First-principles data

[r2SCAN+rVV10] Ba2GaBiO (space group P2_1/m): splitting of the top two valence bands = 0.74 eV
[r²SCAN] ZnInGa2 (space group P4/mmm): single-crystal elastic constant C11 = 66.6 GPa, single-crystal elastic constant C12 = 53.6 GPa, single-crystal elastic constant C13 = 48.5 GPa, single-crystal elastic constant C33 = 57.8 GPa, single-crystal elastic constant C44 = 3.5 GPa, single-crystal elastic constant C66 = 7.5 GPa